Calculated properties

| formula | symmetry | system | functional | remark | top zone-centre optical mode [cm^-1] |
|---|---|---|---|---|---|
| CrB-type YGe | - | uniaxial [100] strain of -3.6% | optB88-vdW | without LO-TO splitting | 203 |
| ordered CdS₀.₂Te₀.₈ | I-4m2 | - | r2SCAN meta-GGA | without LO-TO splitting | 231 |